Simulation summary

At the ωB97M-V//r²SCAN+rVV10 level, Zr(NMe2)4 adsorbed on β-Si3N4(0001) with 6.0 OH and 6.0 NH per nm² (coverage 0.67 per nm², reacted: ZrC8H25N4 (with H from the surface, on O)) (remark: not checked against measurements; the surface is metastable, as it has a lower form; other products may be lower) shows a reactive adsorption energy from the gas (negative if exothermic) of -2.21 eV.
At the rev-vdW-DF2//r²SCAN+rVV10 level, WCl5 adsorbed on GaN(0001), with OH on three in four of the top Ga atoms and H2O on the rest (coverage 0.95 per nm², reacted: split into WOCl4 (with O from the surface, unbound) and Cl (on Ga), 1 W-Cl bond opened) (remark: not checked against measurements; the slab has an unscreened polarization field; the surface is metastable, as it has a lower form; other products may be lower) shows a reactive adsorption energy from the gas (negative if exothermic) of -1.98 eV.
According to RPBE-D3//r²SCAN+rVV10, MoCl5 adsorbed on bare bixbyite In2O3(111) (coverage 0.56 per nm², reacted: split into MoOCl3 (with O from the surface, on In and O) and 2 × Cl (on In), 2 Mo-Cl bonds opened) (remark: not checked against measurements; other products may be lower) has a reactive adsorption energy from the gas (negative if exothermic) of -5.23 eV.
According to r²SCAN+rVV10, Si2Cl6 adsorbed on bare In0.5Ga0.5As(110) (coverage 0.69 per nm², reacted: split into Si2Cl5 (on As) and Cl (on Ga), 1 Si-Cl bond opened) (remark: this method missed its lab check; the alloy is an ordered stand-in; other products may be lower) has a reactive adsorption energy from the gas (negative if exothermic) of -1.45 eV.
According to ωB97M-V//r²SCAN+rVV10, SiH2I2 adsorbed on bare wurtzite ZnO(10-10) (coverage 0.75 per nm², reacted: split into SiH2I (on O and Zn) and I (on Zn), 1 I-Si bond opened) (remark: not checked against measurements; other products may be lower) has a reactive adsorption energy from the gas (negative if exothermic) of -3.44 eV.
According to vdW-DF2, hexafluorobutadiene adsorbed on bare θ-TaN(0001), ending in Ta (coverage 1.12 per nm², reacted: split into C4F3 (on Ta) and 3 × F (on Ta), 3 C-F bonds opened) (remark: the same calculation in r2SCAN+rVV10 missed its lab check; the surface is metastable, as it has a lower form; other products may be lower) has a reactive adsorption energy from the gas (negative if exothermic) of -12.23 eV.
According to ωB97M-V//r²SCAN+rVV10, HfCp(NMe2)3 adsorbed on Ge(100)-(2×1), with one OH and one H on each dimer, and every OH on the same side of the row (coverage 0.78 per nm², reacted: HfC11H24N3 (with H from the surface, on O)) (remark: not checked against measurements; other products may be lower) has a reactive adsorption energy from the gas (negative if exothermic) of -2.44 eV.
At the r²SCAN+rVV10 level, InMe3 adsorbed on GaAs(100)-(2×2), ending in As-S pairs (coverage 0.78 per nm², reacted: split into InC2H6 (on As and S) and CH3 (on As), 1 In-C bond opened) (remark: not checked against measurements; other products may be lower) shows a reactive adsorption energy from the gas (negative if exothermic) of -1.97 eV.
At the RPBE-D3//r²SCAN+rVV10 level, EtSH adsorbed on bare α-Al2O3(1-102) (coverage 0.82 per nm², reacted: split into C2H5S (on Al) and H (on O), 1 S-H bond opened) (remark: not checked against measurements; other products may be lower) shows a reactive adsorption energy from the gas (negative if exothermic) of -1.44 eV.
At the HSE06-D3//r²SCAN+rVV10 level, OH on alpha-cristobalite SiO2(101) bearing 4.9 surface OCH3 groups per nm² (coverage 0.61 per nm², reacted: OH2 (with H from the surface, unbound)) (remark: not checked against measurements; other products may be lower) shows a reactive adsorption energy from the gas (negative if exothermic) of -1.26 eV.
According to r²SCAN+rVV10, AlMe2(OiPr) adsorbed on Si(111), with one Cl on each top Si atom (coverage 0.87 per nm², reacted: split into AlC4H10OCl (with Cl from the surface, unbound) and CH3 (on Si), 1 Al-C bond opened) (remark: not checked against measurements; counts from the monomer, though the vapour can be largely dimers; other products may be lower) has a reactive adsorption energy from the gas (negative if exothermic) of -1.49 eV.
According to vdW-DF2, ZrCp(NMe2)3 adsorbed on bare TiN(111), ending in Ti (coverage 0.68 per nm², reacted: split into ZrC11H21N3 (on Ti) and 2 × H (on Ti), 3 C-H bonds opened and 1 Zr-H bond formed) (remark: the same calculation in r2SCAN+rVV10 missed its lab check; other products may be lower) has a reactive adsorption energy from the gas (negative if exothermic) of -5.73 eV.
According to ωB97M-V//r²SCAN+rVV10, CoCp(CO)2 adsorbed on a free monolayer of MoS2, with one top S in 16 missing (coverage 0.72 per nm², reacted: split into CoC6H5O (unbound) and CO (on Mo), 1 Co-C bond opened and 1 Co-O bond formed) (remark: not checked against measurements; other products may be lower) has a reactive adsorption energy from the gas (negative if exothermic) of -1.51 eV.
At the r²SCAN+rVV10 level, adsorbed Cl2 on clean AlN(10-10) (coverage 1.08 per nm², reacted: split into Cl (on Al) and Cl (on N), 1 Cl-Cl bond opened) (remark: not checked against measurements; other products may be lower) shows a reactive adsorption energy from the gas (negative if exothermic) of -3.77 eV.